With DFT-r2SCAN, we obtain for Sr6TiMnSn2O14 in #38 (remark: doubtful: the cell and its end members may not have kept one structure) an energy of mixing from Sr3MnSnO7 and Sr3TiSnO7 in the I4mm structure of -7.274 meV/atom.